Calculated properties

## WC-type molybdenum monocarbide, Zr substituting for Mo, 1-in-18 replacement
r2SCAN+rVV10 results
average DOS within approximately ±0.4 eV of the Fermi level: 0.283 states/eV per atom

## Ru2NiCu in P2/m
WC results
average DOS within approximately ±0.4 eV of the Fermi level: 1.287 states/eV per atom